Computed values

* silicon, Hf in an interstitial position, charge 0, spin 1, about C3v symmetry, nucleus: Si with 4 Si at 2.31 to 2.46 Å and 1 Hf at 2.52 Å, 2.52 Å from the atom with the most spin, mean of 3 alike: DD-PBE0 on HSE06 geometries (remark: the ground state is unsure; sensitive to the k-mesh) net spin on the atom (in its Voronoi cell) 0.053 electrons